Within DFT-r2SCAN, orthorhombic perovskite NaUO$_3$ is found to have a bulk modulus of 92 GPa. Within DFT-r2SCAN, MnFe2NiAl4 (space group R-3m) is found to have a bulk modulus of 126 GPa. Ba$_2$La$_5$As$_3$S$_4$ (space group #139) was studied in DFT-r2SCAN, where its bulk modulus equals 64 GPa. Within r²SCAN+rVV10, In$_2$TeSe$_4$ (space group #87) is found to have a bulk modulus of 25 GPa. monoclinic double perovskite Sr$_2$CaMoO$_6$ was studied in DFT-r2SCAN, where its bulk modulus equals 126 GPa. Ag3CdAl2 (space group P-6m2) was studied in DFT-r2SCAN, where its bulk modulus equals 98 GPa. Within DFT-r2SCAN, Co$_{15}$Ge$_4$Si$_{26}$ (space group #12) is found to have a bulk modulus of 189 GPa. Within r²SCAN+rVV10, YSF (space group #198) is found to have a bulk modulus of 85 GPa. Mg$_7$VO$_8$ (space group #225) was studied in DFT-r2SCAN, where its bulk modulus equals 170 GPa. ThMn$_7$Pt$_{23}$Au (space group #38) was studied in DFT-r2SCAN, where its bulk modulus equals 213 GPa. Within DFT-r2SCAN, AgCo$_2$O$_4$ (space group #10) is found to have a bulk modulus of 115 GPa. Within DFT-r2SCAN, Ca$_2$MgN$_2$ (space group #36) is found to have a bulk modulus of 88 GPa. Zn$_2$AlSbTe$_2$ (space group #9) was studied in r²SCAN+rVV10, where its bulk modulus equals 52 GPa. BaThRu$_2$Si$_2$ (space group #51) was studied in DFT-r2SCAN, where its bulk modulus equals 45 GPa. Within DFT-r2SCAN, Mn$_3$FeTa$_2$N$_6$ (space group #4) is found to have a bulk modulus of 127 GPa. KCuZrSe$_3$ (space group #63) was studied in DFT-r2SCAN, where its bulk modulus equals 37 GPa. Within DFT-r2SCAN, Hf$_3$O$_5$(TeO$_3$) (space group #147) is found to have a bulk modulus of 83 GPa. ordered Zr$_{0.5}$Ti$_{0.5}$Al$_3$ (space group #123) was studied in DFT-r2SCAN, where its bulk modulus equals 112 GPa. Within DFT-r2SCAN, Ca$_5$YGe$_3$ (space group #62) is found to have a bulk modulus of 41 GPa. Cu3Si (space group I4/mmm) was studied in DFT-r2SCAN, where its bulk modulus equals 164 GPa. Sc2Th5S8 (space group Immm) was studied in DFT-r2SCAN, where its bulk modulus equals 102 GPa. PtGa (space group #62) was studied in DFT-r2SCAN, where its bulk modulus equals 110 GPa. ScHf$_4$N$_4$ (space group #87) was studied in DFT-r2SCAN, where its bulk modulus equals 222 GPa. BeThN$_2$ (space group #62) was studied in DFT-r2SCAN, where its bulk modulus equals 129 GPa. Within DFT (LDA), Ta$_3$V$_2$BeSi$_3$ (space group #193) is found to have a bulk modulus of 228 GPa. Within DFT-r2SCAN, Li5W3O11(OH) (space group P-1) is found to have a bulk modulus of 35 GPa. SrSnGe (space group #62) was studied in r²SCAN+rVV10, where its bulk modulus equals 29 GPa. Within DFT-r2SCAN, Pt$_2$Ga$_3$ (space group #164) is found to have a bulk modulus of 152 GPa. Within r²SCAN+D4, Ag$_2$Au (space group #63) is found to have a bulk modulus of 124 GPa. Co3Se4 (space group P-3m1) was studied in r²SCAN+rVV10, where its bulk modulus equals 76 GPa. Mg$_3$Pt (space group #194) was studied in DFT-r2SCAN, where its bulk modulus equals 77 GPa. LiSr2Mg2AlN4 (space group P21/c) was studied in DFT-r2SCAN, where its bulk modulus equals 96 GPa.